DFT results

Task: estimate the EAM (force field) result for tetragonal NiPt2Ta in I4/mmm, no. 139 (under uniaxial strain of +2% in the [001] direction) (remark: doubtful: it relaxed to a cell whose proportions differ from the given one's by over 8%).
Answer: strain energy 1.490 meV per atom and uniaxial stress (tension positive) 1.685 GPa

Q: What does PBEsol+DMFT give for tetragonal FeGaNi2 in P4/mmm, no. 123?
A: The calculated E_gap is 0.00 eV.

Q: What does PBEsol give for orthorhombic ordered CdS0.2Te0.8 in Imm2, no. 44?
A: The bulk elastic modulus is 44 GPa.

Q: What does r2SCAN give for trigonal BiIn4 in P-3m1, no. 164 (under +2.4% shear between [0001] and [11-20])?
A: The power reflection coefficient at 589 nm is 85.50 %, the RI at 589 nm is 1.659, the extinction coefficient κ (λ = 589 nm) is 6.219, the RI at 193 nm is 0.162 and the extinction coefficient κ (λ = 193 nm) is 1.906.

Q: What does HSE06 give for orthorhombic In5PRu6 in Immm, no. 71?
A: The DOS within ~0.4 eV of EF is 0.425 states/eV per atom.

Q: What does PET-MAD-S 1.6+D3(BJ) (machine-learned potential) give for tetragonal CaMgP4Pb2 in I-4, no. 82 (remark: without LO-TO splitting)?
A: The maximum zone-center phonon frequency (no LO-TO splitting) is 327 1/cm.

Task: estimate the PBEsol result for cubic IrMnRuTi in P-43m, no. 215.
Answer: enthalpy of formation -0.41 eV/atom

Task: estimate the rVV10 result for triclinic C10H8BI2N2 in P-1, no. 2.
Answer: average volume per atom 12.7 A^3/atom